{"compound": "Sr5Ge2N6", "space_group": "C2/c, #15", "method": "r2SCAN+rVV10", "minimum eigenvalue of the hole effective-mass tensor [m0]": 0.88, "maximum eigenvalue of the hole effective-mass tensor [m0]": 6.70, "abs(Ev↑ − Ev↓) [eV]": 0.00, "energy separation between the highest and second-highest valence bands at the VBM k-point [eV]": 0.27}
{"compound": "Mg8Ga16Si8As31P", "space_group": "Cm", "system": "(20-1) surface", "method": "r²SCAN", "surface energy γ [J/m²]": 0.72}
{"compound": "Ti5Rh6Al", "space_group": "Immm, #71", "method": "r²SCAN", "calculated band gap [eV]": 0.00}
{"compound": "Ni2AuSn4", "space_group": "R-3m, #166", "method": "r²SCAN", "formation enthalpy [eV per atom]": -0.18}
{"compound": "Ba2MnSe3", "space_group": "Pnma, #62", "method": "r2SCAN+rVV10", "mass density [g/cc]": 5.22, "ΔE vs. competing phases [meV atom⁻¹]": -36, "cohesive energy per atom [eV per atom]": 4.61}
{"compound": "wurtzite-stannite Cu2MgSiSe4", "method": "r2SCAN+rVV10", "formation enthalpy [eV per atom]": -0.63}
{"compound": "ordered Cu2ZnSn0.125Ge0.875S4", "space_group": "P-42m, #111", "system": "(1 1 2) face", "method": "r²SCAN", "remark": "may be polar", "surface energy γ [J/m²]": 0.63}
{"compound": "Ra5Ga6O14", "space_group": "Cmc21, #36", "method": "r²SCAN", "hole polaron level depth (ε_pol − E_VBM) [eV]": 1.75, "EST (hole) [eV]": 0.74, "depth of the self-trapped hole level on O [eV]": 1.75}
{"compound": "SrCo2Al9", "space_group": "P6/mmm, #191", "method": "r²SCAN", "magnetic moment per atom [Bohr magnetons per atom]": 0.00}
{"compound": "AlB2-type ZrB2", "space_group": "P6/mmm, #191", "system": "Be interstitial defect (Be(i))", "method": "r²SCAN", "interstitial beryllium binding energy [eV]": -5.73, "relaxation volume of one Be interstitial [Å³]": 10.5, "change in total magnetic moment of the cell on adding one Be atom [μB]": 0.00}
{"compound": "NaPtCu", "space_group": "Imma, #74", "method": "r²SCAN", "calculated band gap [eV]": 0.00}
{"compound": "defect chalcopyrite HgIn2Te4", "space_group": "I-4", "system": "Sb on Te's site", "method": "the study of a defect (r2SCAN+rVV10, against HSE06's band edges)", "defect formation energy at mid-gap under the most favorable growth conditions [eV]": 0.57}
{"compound": "Ta5NbC6", "space_group": "C2/m, #12", "method": "GGA-PBEsol", "magnetic moment per atom [Bohr magnetons per atom]": 0.00}
{"compound": "Cs2WO4", "space_group": "Pnma, #62", "method": "r²SCAN", "modulus of rigidity [GPa]": 6, "Young's modulus of elasticity [GPa]": 17}
{"compound": "MnIn15Te8S16", "space_group": "Cm, #8", "method": "HSEsol", "highest magnetic moment on any atom [μB]": 4.16, "volume magnetization μ0M [T]": 0.04}
{"compound": "GeSi2O6", "space_group": "C2/c, #15", "method": "GGA-PBEsol", "modulus of rigidity [GPa]": 16, "Young's modulus of elasticity [GPa]": 33}
{"compound": "HfAu2Zn", "space_group": "Fm-3m, #225", "method": "r²SCAN", "magnetic moment per atom [Bohr magnetons per atom]": 0.00}
{"compound": "CsAgTe2", "space_group": "C2/m, #12", "method": "r²SCAN", "magnetic moment per atom [Bohr magnetons per atom]": 0.00}
{"compound": "Sr3AsP2", "space_group": "P-62m, #189", "system": "(11-20) face", "method": "r²SCAN", "surface energy γ [J/m²]": 0.72}
{"compound": "La4Zn3Bi8", "space_group": "I-42m, #121", "system": "(1 0 1) face", "method": "RPBE", "remark": "on (101), next to La and Zn", "activation barrier Ea for dissociating gaseous H2 on the surface, calculated with the RPBE functional [eV]": 0.801, "RPBE energy of the H2 dissociation transition state relative to the gas-phase molecule and clean surface [eV]": 0.80}
{"compound": "Pd2B", "space_group": "Pnnm, #58", "system": "(1 2 0) face", "method": "GGA-PBEsol", "work function φ [eV]": 5.12}
{"compound": "Rb2SiS3", "space_group": "C2/m, #12", "system": "(1 1 -1) face", "method": "r2SCAN+rVV10", "valence band maximum below the vacuum level [eV]": 4.52}
{"compound": "Zr3Cu4Ge2", "space_group": "P-62m, #189", "method": "r2SCAN+rVV10", "modulus of rigidity [GPa]": 82, "Young's modulus of elasticity [GPa]": 207}
{"compound": "BaZn(CO3)2", "space_group": "R-3, #148", "method": "HSE", "calculated smallest valence-to-conduction band separation at the same k-point [eV]": 5.81}
{"compound": "Bi8Se9", "space_group": "R-3m", "method": "HSE06 with spin-orbit coupling", "calculated band gap [eV]": 0.00}
{"compound": "Ca2InTaO6", "space_group": "P21/c, #14", "method": "derived from HSE06, and from the study of self-trapping (r2SCAN, with the carrier's self-interaction removed), with any spin-orbit correction", "calculated separation of the self-trapped hole level from the CBM (any SOC correction included in the gap) [eV]": 3.71}
{"compound": "LiPr2(CN2)2F3", "space_group": "C2/c", "method": "r2SCAN+rVV10", "formation enthalpy [eV per atom]": -2.11}
{"compound": "LiNi2Ru2CuSi2", "space_group": "P-4m2", "method": "r²SCAN", "magnetic moment per atom [Bohr magnetons per atom]": 0.00}
{"compound": "ordered MgTe0.2Se0.8", "space_group": "I-4m2, #119", "method": "r2SCAN+rVV10", "formation enthalpy [eV per atom]": -1.35}
{"compound": "Hf4ZnN2", "space_group": "Cmcm, #63", "method": "r²SCAN", "modulus of rigidity [GPa]": 119, "Young's modulus of elasticity [GPa]": 297}
{"compound": "Hf4CN2", "space_group": "C2/m, #12", "method": "r²SCAN", "modulus of rigidity [GPa]": 136, "Young's modulus of elasticity [GPa]": 339}
{"compound": "Gd3Ta12SbO36", "space_group": "Cm, #8", "method": "HSE", "calculated band gap with SOC [eV]": 4.02}